DFT results

DFT-r2SCAN run on hexagonal Hf4CuSnC2 (space group #187) finished: colour CIELAB (L*) = 74, colour CIELAB (a*) = -4, colour CIELAB (b*) = 3, colour CIELAB (C*) = 5
r²SCAN+rVV10 run on triclinic C16H24Mn3N22O10 (space group #2) finished: Neel temperature = 28 K, mean field temperature = 106 K, Curie Weiss temperature = -91 K
DFT-r2SCAN run on orthorhombic V4WAl (space group #65) finished: bulk modulus = 177 GPa
DFT-r2SCAN run on monoclinic Fe5Si (space group #12) finished: states at the Fermi level = 0.47 per eV per atom